RuOCp adsorbed on Ru(10-15) / rev-vdW-DF2 / shortest bond from adsorbate Ru to surface Ru: 2.49 Å / shortest adsorbate-to-substrate C–Ru bond distance: 2.25 Å / shortest adsorbate-to-substrate O–Ru bond distance: 1.98 Å / Ru–C bond length in the adsorbate: 2.16 Å / longest C–C bond in the adsorbed species: 1.47 Å / Ru–O bond length in the adsorbate: 1.90 Å